Simulation summary

Crystal; Space group; System; Functional; Result
Co4 Fe2 Ge1 Si3; Pmm2; uniaxial [001] strain of -2%; PET-OMat-S (machine-learned potential); "energy relative to the unstrained cell 3.813 meV/atom; uniaxial stress, positive in tension -5.161 GPa"
chalcopyrite-type zinc tin antimonide; -; uniaxial ε_[100] = +3%, ε⊥ = 0; GGA-PBEsol; "energy relative to the unstrained cell 5.618 meV/atom; uniaxial stress, positive in tension 1.982 GPa"
Cd2 K2 Sr1 Te4; C2/m; ε_biax = -2.4% in the (010) plane, all other strains zero; PET-OMat-S (machine-learned potential); "energy relative to the unstrained cell 5.380 meV/atom; mean in-plane stress, positive in tension -1.010 GPa"
tantalum phosphide (TaP); I4_1md; uniaxial [001] strain of -2%; SCAN+rVV10; "energy relative to the unstrained cell 5.039 meV/atom; uniaxial stress, positive in tension -4.976 GPa"
Cl5 Cs2 In1; P4/mmm; uniaxial [100] strain of +0.5%; r²SCAN; "energy relative to the unstrained cell 0.055 meV/atom; uniaxial stress, positive in tension 0.095 GPa"
silica (SiO2); P6_222; uniaxial [0001] strain of +1.6%; GGA-PBEsol; "energy relative to the unstrained cell 1.107 meV/atom; uniaxial stress, positive in tension 1.645 GPa"
Au1 C1 Nb2; P6_3/mmc; (11-20) biaxial strain, ε = +2%; MACE-MPA-0 (machine-learned potential); "energy relative to the unstrained cell 9.331 meV/atom; mean in-plane stress, positive in tension 4.801 GPa"
Cs3 H3 Mo1 O3; R3; uniaxial ε_[1-100] = +2%, ε⊥ = 0; GGA-PBEsol; "energy relative to the unstrained cell 0.745 meV/atom; uniaxial stress, positive in tension 0.777 GPa"